F-43m AlAs host with germanium incorporated at 3.12% of the arsenic lattice positions (6.8×10²⁰ cm⁻³), neutral dopants in a periodic supercell, undoped r2SCAN lattice parameters, without SOC | r2SCAN meta-GGA (remark: not checked against measurements; the mass is rough, as the band is strongly mixed) | band velocity at the Fermi surface normalized to the undoped band's (corrected for the dopant array's band folding): 1
MgZnO2 (Pmc21) with H on 3.12% of the O sites (1.3×10²¹ cm⁻³), ordered alloy, periodic array of neutral dopants, site beside 2 Mg and 2 Zn, at the undoped r2SCAN lattice, site symmetry m, no spin-orbit coupling | TASK on r2SCAN geometries (remark: not checked against measurements; another form is close in energy, and other methods may prefer it; the mass is rough, as the band is strongly mixed) | band velocity at the Fermi surface normalized to the undoped band's (corrected for the dopant array's band folding): 0.72